DFT results

Within HSE06, zinc-blende ZnS (space group F-43m) is found to have an elastic constant C33 of 103 GPa, an elastic constant C44 of 48.5 GPa and an elastic constant C66 of 48.5 GPa. When it is measured, the C44 is 44.83 GPa (cubic, single crystal, 300 K, ultrasonic).
rock-salt CsH (space group Fm-3m) was studied in PBE0, where its elastic constant C33 equals 22.6 GPa, its elastic constant C44 equals 5.7 GPa and its elastic constant C66 equals 5.7 GPa.